polar Pca2₁ HfO2 containing Al on 6.25% of cation sites together with compensating O-site vacancies on 1.56% of O sites, (111)-oriented film at -2% biaxial strain, single Hf30Al2O63 special quasirandom structure by DFT-PBEsol (remark: not checked against measurements; the polar phase is strongly distorted) → a-axis lattice constant 5.197 Å, b-axis length 5.004 Å, c lattice parameter 5.022 Å
perovskite (CaTiO3)_8 containing 1 Ca-site Y and 1 Ti-site Al, single stress-free SQS cell, P1, axes a_pc ≤ b_pc ≤ c_pc by r2SCAN+rVV10 (remark: not checked against measurements) → a-axis lattice constant 3.786 Å, cell length b 3.796 Å, unit cell parameter c 3.805 Å, unit-cell volume per formula unit (V/Z) 54.67 Å³, average cation–anion–cation bond angle between linked octahedra 153.9 degrees, maximum deviation of the cell angles from 90° 1.1 degrees
wurtzite AlN with 12.5% Li and 12.5% V on the cation sublattice, σ = 0, single SQS configuration, Al36Li6V6N48 by r2SCAN+rVV10 (remark: not checked against measurements) → a-axis lattice constant 3.141 Å, c lattice parameter 4.947 Å
zinc blende GaN with Dy on 16.7% of the cation sites, stress-free, one quasi-random Ga40Dy8N48 cell by r2SCAN+rVV10 (remark: not checked against measurements) → a-axis lattice constant 4.613 Å